Simulation summary

* Fe3Ge (Pm-3m), (110) surface: r2SCAN surface formation energy 2.06 J/m^2
* Sc6GeS4 (No. 63), (130) surface plane: r2SCAN r2SCAN E_ads(H2, molecular) -0.21 eV
* Ca2Ni4Ge3P (P4mm): RPBE (remark: −2.33 eV on another face) energy of sulfur adsorption with the revised Perdew–Burke–Ernzerhof (RPBE) functional -1.348 eV
* CoCu8Sr7O16 (No. 8): r2SCAN+U (remark: the magnetic order is undecided) maximum local magnetic moment 2.61 Bohr magnetons, saturation magnetization 0.08 T, magnetic energy difference ΔE = E_other − E_FM (lowest-energy other order) 1 meV per magnetic atom
* SnCu2BaS4 (No. 152): r2SCAN volume 23.1 Å^3/atom
* GaEr3S6 (No. 58), (010) surface plane: r2SCAN (remark: may be polar) surface formation energy 1.07 J/m^2
* V3GaO8 (No. 8): HSE06 maximum local magnetic moment 0.70 Bohr magnetons, saturation magnetization 0.00 T, magnetic energy difference ΔE = E_other − E_FM (lowest-energy other order) -19 meV per magnetic atom
* MgS (No. 216): G0W0@r2SCAN calculated fundamental band gap from G₀W₀ 5.57 eV
* MoNbSr2O6 (No. 12), (100) surface plane: r2SCAN+rVV10 surface formation energy 1.55 J/m^2
* BeO (No. 216): r2SCAN formation energy -2.96 eV per atom [experimental value: BeO (hexagonal, P63mc): formation enthalpy = -610.9 kJ/mol (293 K)]
* Rh2YGe2 (No. 139), (001) surface plane: RPBE energy of hydrogen adsorption with the revised Perdew–Burke–Ernzerhof (RPBE) functional -0.11 eV, E_ads of CO (RPBE) -0.869 eV, RPBE-calculated ΔE_ads(H) − ΔE_ads(CO) 0.76 eV
* Ga15MoGe4Sb8Te4 (No. 1), (1-10) surface plane: r2SCAN+rVV10 (remark: may be polar) surface formation energy 0.71 J/m^2